Compound, Case, Functional, Remark, Result
"bare, unpassivated amorphous Al2O3", "surface Al atom (bonded to 5 O; 2.4 Å below the adsorbate-free surface's top heavy atom) beside reacted acetylacetone (enol) (split into C5H7O2 (on Al) and H (on O)), adsorbate coverage of 0.90 per nm²", HSE06 ΔSCF on r2SCAN+rVV10 geometries, "one small patch, and a learned potential made the glass; other products may be lower", core-level Al 2p3/2 binding-energy shift (relative to the substrate's own line) 0.03 eV
bare AlN(10-10), "surface Al atom (bonded to 3 N, and to O of the adsorbate; level with the adsorbate-free surface's top heavy atom; Al-N 1.79 to 1.87 Å, Al-adsorbate O 2.02 Å; one of 2 alike) beside reacted dicobalt hexacarbonyl tert-butylacetylene (rearranged), coverage 0.59 per nm²", PBEsol ΔSCF on r2SCAN+rVV10 geometries, "its lab check passed, but had no case like this; other products may be lower", core-level Al 2p3/2 binding-energy shift (relative to the substrate's own line) 0.71 eV
"hydroxylated hexagonal La2O3(0001), with 10.0 OH per nm²", "Al atom (in CH4AlO; bonded to O and C, and to 2 O of the surface) of the adsorbed product of the step O-AlMe2* + H2O → O-AlMe(OH)* + CH4 (earlier: AlMe3 monomer binds at O-H and loses Me as CH4), coverage 0.83 per nm²", r2SCAN ΔSCF on r2SCAN+rVV10 geometries, "not checked against measurements; one of several forms of this termination; the surface is metastable, as it has a lower form; the product may have lower forms; a little less sure, as it converged slowly", core-level Al 2p3/2 binding-energy shift (relative to Al bonded to 3 C in gaseous AlMe3) -2.34 eV; final-state (screening) part of the Al 2p3/2 shift (relative to Al bonded to 3 C in gaseous AlMe3) -1.14 eV
"hydroxylated wurtzite ZnO(10-10) with 3.0 terminal OH, 3.0 bridging OH and 3.0 H2O per nm²", "Al atom (in AlCl2; bonded to 2 Cl, and to 2 O of the surface) of the adsorbed product of the step O-H* + AlCl3 → O-AlCl2* + HCl, adsorbate coverage of 0.75 per nm²", HSE06 ΔSCF on r2SCAN+rVV10 geometries, not checked against measurements; the product may have lower forms, core-level Al 2p3/2 binding-energy shift (relative to Al bonded to 3 Cl in gaseous AlCl3) -3.40 eV